harmonic transition-state theory on rev-vdW-DF2 predicts that the TiSi2(131) surface step SiF2CH3(ad) → SiFCH3(ad) + F(ad) (Strukturbericht C54, Si/Ti-terminated, cell edges a < b < c) (remark: this method missed its lab check on barriers; a reactant or product has no intact minimum; further bonds break past the saddle) has a log10 of the forward rate constant in s⁻¹ (200 °C) of 12.5, a log10 of the forward rate constant in s⁻¹ (300 °C) of 12.5 and a log10 of the forward rate constant in s⁻¹ (400 °C) of 12.5.